Q: What does mBEEF give for NaAsTe2 (R-3m)?
A: The hole mass (harmonic mean over directions) is 0.401 m_e.